Simulation summary

[PBEsol ΔSCF on HSE06 geometries] model 2 of the SiO2/Si(001) interface, Si atom (bonded to 1 O at 1.68 Å and 3 Si at 2.34 to 2.40 Å; 2.0 Å from the defect's centre; 2.7 Å into the Si from the interface) at a regular Si-Si bond with added Cl (charge +1; 1.5 Å into the Si from the interface) in a stack (remark: atoms' shifts narrowly missed their lab check; one small model of the interface; the named bond stays whole, and another breaks; the frozen core made Si's shifts 12% too large in test molecules): Si 2p BE shift (zero at the mean line inside defect-free Si) = 1.34 eV, initial-state component of the Si 2p binding-energy shift, referenced to the average peak position inside the pristine silicon = 1.15 eV, final-state component of the Si 2p CLS (vs. defect-free Si interior average) = 0.19 eV